First-principles data

| Compound | Space group | Case | Functional | Remark | Result | measured |
|---|---|---|---|---|---|---|
| V₂TaS₆ | R3̄ | - | LDA | - | net magnetization 0.16 μ_B/atom | - |
| ordered Mg₀.₅Zn₀.₅Se | R3m | (0001) in-plane biaxial strain of +3% | optPBE-vdW | - | strain energy 12.81 meV atom⁻¹; half-trace of the in-plane stress tensor (compression negative) 2.634 GPa | - |
| WCo5 | P-62m | - | PBEsol+SOC | - | net magnetization 0.62 μ_B/atom | - |
| SrMn2Cl6 | P-31m | - | PBEsol | without LO-TO splitting | highest optical phonon frequency at Γ 254 cm^-1 | - |
| GaOsNbMg | F4̄3m | - | LAK | - | atomic volume 15.9 Å³/atom | - |
| InGaPAs | P3m1 | +0.8% biaxial strain in the (10-10) plane | r2SCANh | - | calculated direct band gap 0.838 eV | - |
| body-centered tetragonal indium | - | uniaxially strained by +1.6% along [110], zero transverse strain | PBEsol | - | electron-phonon resistivity at 300 K 8.0 uOhm cm | unstrained In (I4/mmm): resistivity 8.33 μΩ cm (273 K) |
| Al₄AgCuSr₂Si₂ | C2 | - | PET-OMat-S (machine-learned potential) | - | formation energy from the elements -0.31 eV/atom | - |
| Al₂CuAgSe₄ | I4̄2m | - | r2SCAN+rVV10 | - | atomic volume 22.7 Å³/atom | - |
| CuKO | I4/mmm | (001) in-plane biaxial strain of -1.5% | DD-r2SCANH | - | calculated direct band gap 4.013 eV | - |
| YPt2NiB | P4/mmm | - | HISS | - | frequency of the lowest Γ-point optical mode (negative values denote imaginary frequencies) -64.96 cm^-1 | - |
| Ru₃NbB | Pm3̄m | - | SevenNet-l3i5 (machine-learned potential) | - | Hill-averaged shear modulus GH 65.05 GPa; polycrystalline Young's modulus (Hill) 181.2 GPa; single-crystal elastic constant C11 402.2 GPa; single-crystal elastic constant C12 220.3 GPa; single-crystal elastic constant C44 51.84 GPa; VRH Poisson's ratio 0.393 | - |
| LuScSi2O7 | C2 | - | vdW-DF-C09 | - | conduction-band effective mass 1.98 m_0 | - |
| AuGaSe2 | I-42m | - | r2SCAN+D3(BJ) | - | mean high-frequency relative permittivity 7.293; directionally averaged long-wavelength refractive index 2.701 | - |
| Sn₃TiS₆Te₂ | P3m1 | - | LDA | - | density of states within about 0.4 eV of the Fermi energy 0.286 states/eV per atom | - |
| BaRh2Cu | R-3m | - | MS-PBEl | - | density of states within about 0.2 eV of the Fermi energy 1.033 states/eV per atom; mean Fermi velocity ⟨vF⟩ 1.749 10⁵ m/s | - |
| InAuHf | F4̄3m | - | optB86b-vdW | doubtful: it includes the strain energy of another functional's geometry | formation energy from the elements -0.39 eV/atom | - |
| CaMgAsI | R-3m | on the lattice of CaMgSbI | r2SCAN+D3(BJ) | without LO-TO splitting | highest optical phonon frequency at Γ 291 cm^-1 | - |
| GaAl₂B₂P₅ | Cm | - | HISS | - | incompressibility 117 GPa | - |
| Mg₂SeBr₂ | P3̄m1 | - | LDA | - | conduction-band effective mass 0.40 m_0 | - |
| HgTe | F-43m | +1% biaxial strain in the (110) plane | vdW-DF3-opt2 | - | strain energy 1.201 meV atom⁻¹; half-trace of the in-plane stress tensor (compression negative) 0.563 GPa | - |
| Cu₂Pt₂Ba | I4/mmm | - | HSE06 | - | frequency of the lowest Γ-point optical mode (negative values denote imaginary frequencies) 50.75 cm^-1 | - |
| CdSiGeO₅ | C2/c | - | PBEsol | - | ε(0) 12.2 | - |
| zinc-blende magnesium selenide | F4̄3m | (111) in-plane biaxial strain of -1.2% | PBEsol | - | strain energy 2.004 meV atom⁻¹; half-trace of the in-plane stress tensor (compression negative) -1.009 GPa | - |